DFT results

Calculations on Si out-diffusion at the stepped Mo(321) surface (1.8 Si atoms/nm² coverage, out of the favoured site 2.15 to 4.3 Å below the surface into the favoured surface site) with rev-vdW-DF2 (remark: not checked against measurements; metastable, as a structure with a displaced host atom lies over 1 eV lower; a whole plane shifted sideways, so it may depend on the slab's size; a lower route may have been missed; the saddle leads to a state with a displaced host atom; not the effective barrier, as the route passes a lower minimum that would trap the atom) yield an ETS − EIS without zero-point energy of 0.06 eV. Calculations on EtOH adsorbed on β-Si3N4(0001) with 6.0 Si-H and 6.0 NH per nm² (associative (non-dissociative) adsorption at 0.67 nm⁻²) with r2SCAN+rVV10 (remark: not checked against measurements) yield an adsorbate binding energy Eb (more negative = stronger binding) of -0.54 eV. With ωB97X-D3(BJ), we obtain for the reactant complex of the gas-phase ligand exchange Ti(N(CH3)2)3Cp + AlH3 → TiH(N(CH3)2)3 + AlH2Cp (S = 0) a scissile Ti–C bond distance of 2.34 Å, a Ti-C MBO (bond broken on reaction) of 2.07, a scissile Al–H bond distance of 1.61 Å, an Al-H MBO (bond broken on reaction) of 0.87, a Ti-H internuclear distance for the bond formed in going from reactants to products of 3.36 Å and a Mayer bond order of the new Ti–H bond made by the reaction of 0.10. With HSE06 + one-dimensional multiphonon theory, we obtain for a complex of a substitutional In impurity at the Ga site and a N self-interstitial in α-GaN (total magnetization (μB): 1 for q = 0, 0 for q = -1) (remark: the pair isn't bound at some charges; such values missed their lab check badly, and real capture can be far faster) a direct NMP electron capture cross section, 300 K, charge state 0 of 9.5e-16 cm², a direct NMP electron capture cross section, 150 K, charge state 0 of 1.2e-15 cm², a direct NMP electron capture cross section, 450 K, charge state 0 of 8e-16 cm², an electron capture coefficient Cn at 300 K by direct multiphonon capture, initial charge state 0 of 2.5e-08 cm³/s and a local Arrhenius activation energy of the electron-capture cross-section σn at about 300 K, trap charge 0 before capture of -0.01 eV. With transition-state theory with Eckart tunneling on ωB97M-V//ωB97X-D3(BJ), we obtain for the ligand redistribution TiF4(g) + GeH4(g) → TiHF3(g) + GeH3F(g) (remark: not checked against measurements) a log10 k at 100 °C (high-pressure limit, k in cm³ molecule⁻¹ s⁻¹) of -31.9, a log10 k at 200 °C (high-pressure limit, k in cm³ molecule⁻¹ s⁻¹) of -27.8, a log10 k at 300 °C (high-pressure limit, k in cm³ molecule⁻¹ s⁻¹) of -25.0 and a log10 k at 400 °C (high-pressure limit, k in cm³ molecule⁻¹ s⁻¹) of -23.0. Calculations on gallium at the coincidence-lattice interface of copper (111) with the (0001) face of β-phase Si3N4 (one impurity atom per 0.50 nm², near-coincidence match of 9:1 surface cells, in-plane rotation 0°, misfit accommodated by straining Si3N4 -0.3% and -0.3%) with GGA-PBEsol (remark: the same calculation in r2SCAN missed its lab check; an idealized interface, with no sites tried inside the Si3N4; the fracture surfaces are metastable; the conductor would break within itself first; holds only for this coverage, as the guest rebuilds the face; includes a transfer of charge that parted faces wouldn't have) yield an effect of solute on work of separation, per solute atom, Rice-Wang (positive = cohesion-enhancing, negative = embrittling), Si3N4-side fracture surface carrying the solute of -0.86 eV. With r2SCAN+rVV10, we obtain for the W/o-Hf0.5Zr0.5O2/W stack in short circuit ((001)-oriented Pca2_1 film, (110)-oriented metal) (8 cation planes thick, ordered alloy, bcc W strained to fit the film, single domain, polarization counted from cubic fluorite, with Sn in place of all the outermost cations at its top interface, polarized away from the top interface, at the interface that the polarization points toward) (remark: not checked against measurements; an interface reacted) a 2D density of O(film)···W(electrode) close contacts of 8.8 per nm², a min. contact length (film O to electrode W) of 2.01 Å, an average O(film)–W(electrode) contact distance of 2.08 Å, a 2D density of Zr(film)···W(electrode) close contacts of 15.1 per nm², a min. contact length (film Zr to electrode W) of 2.84 Å and an average Zr(film)–W(electrode) contact distance of 3.27 Å. With LAK on r2SCAN+rVV10 geometries, we obtain for V-doped 2H-WSe2 (P63/mmc, 12.5% of W sites substituted, 2.0×10²¹ cm⁻³) (neutral dopants periodically arranged in the layered bulk, cell fixed to the undoped r2SCAN+rVV10 one, spin-orbit interaction omitted) (remark: not checked against measurements) a total spin moment per impurity of 0.59 μ_B, a μ(V) of 0.49 μ_B and a magnetic moment on the nearest neighbors of V of -0.08 μ_B.